HSE06@PBE gives ordered ZnSe0.5Te0.5 (11-20) in P3m1, no. 156 (4.2 Å thick film) a calculated smallest direct gap of 3.505 eV. Experimentally, bulk ZnSe0.5Te0.5 (alloy, F-43m) has a band gap of 2.12 eV. revPBE+D3(BJ) gives LiAgF2 in R-3m, no. 166 (remark: doubtful: it includes the strain energy of another functional's geometry) a formation energy of -1.94 eV/atom. DFT (PBEsol) predicts that ordered Zn0.5Cd0.5Te in P-4m2, no. 115 has a highest zone-centre vibration of the computed cell of 173.6 cm⁻¹ and an energy of mixing from ZnTe and CdTe in the F-43m structure of 10.28 meV/atom. DFT (PBEsol) gives face-centered cubic metallic rhodium (3 1 1) (17.1 Å thick film) a surface energy of 2.83 J/m2. BLYP predicts that ZrTi2N2O (1 1 0) in I4mm, no. 107 (10.9 Å thick film) has a work function of 2.20 eV. RPBE predicts that CoNiGeSi (0 1 0) in P21/m, no. 11 (4.9 Å thick film) has a work function of 4.32 eV. DFT (PBE) gives Pb6S5Se (1 1 0) in P2/m, no. 10 (11.1 Å thick film) a mean distance to the nearest neighbour of 2.785 Å, a distance between the film's outermost nuclei of 9.649 Å and a shortest distance between two atoms of 2.672 Å. HSE06 hybrid DFT gives the (010) surface of In5NP3As in Imm2 (8.2 Å film) an ionization potential of 5.31 eV.